## regular Si-Si bond with added F near the interface of SiO2 on Si(001), at a depth of 0.2 Å in amorphous SiO₂ from interface 2
DFT (r2SCAN) results
remark: one site in one model; not checked against measurements
energy released on trapping interstitial fluorine from 7.0 Å inside the silicon (positive if bound, Fermi energy at the silicon valence band top): 0.89 eV